First-principles data

the gas-phase ion-pair formation e⁻ + PdOCl → PdO⁺ + Cl⁻ + e⁻ | B2GP-PLYP-D3(BJ)//ωB97X-D3(BJ) (remark: not checked against measurements) | 0 K thermochemical limit for the reaction 8.57 eV
gas-phase dissociative electron attachment e⁻ + LaCl3(OMe2) → LaCl3⁻ + Me2O | r2SCAN-D4//ωB97X-D3(BJ) (remark: not checked against measurements) | 0 K thermochemical limit for the reaction -0.34 eV